DFT results

orthorhombic Li₂AgI₃ [Cmc2₁] by WC (remark: doubtful: it includes the strain energy of another functional's geometry) => ΔE_mix vs. P63mc AgI and P63mc LiI 1.226 meV atom⁻¹